Simulation summary

* rhombohedral aluminium carbide, face: (1 1 0): a search for surface states (r²SCAN) calculated electronic gap of the surface 1.25 eV